According to r2SCAN with spin–orbit coupling, electrons in the conduction band of Al2SrGe2 (space group P-3m1) (remark: The undoped crystal's own electrons and holes change the coefficient by 10 μV/K or more up to 10²⁰ per cm³ at 300 K, up to 10²⁰ at 600 K and up to 10²⁰ at 900 K, and the second set's often at heavier doping and lower temperature too. Those values hang on the overlap, and on giving electrons and holes the same relaxation time. r2SCAN can close a real gap. HSE06 gives these bands no gap) has a highest power factor over relaxation time (300 K) of 11 ×10¹⁰ W/(m K² s), a highest power factor over relaxation time (600 K) of 38 ×10¹⁰ W/(m K² s) and a highest power factor over relaxation time (900 K) of 71 ×10¹⁰ W/(m K² s).
According to r2SCAN+rVV10 and r2SCAN, Zn3HgSe4 (space group Pmn2_1) has an electron Frohlich coupling of 0.398, an electron polaron binding of 9.2 meV, an electron polaron mass of 0.10 m_e, a hole Frohlich coupling of 0.947, a hole polaron binding of 22 meV and a mean longitudinal polar phonon of 23 meV.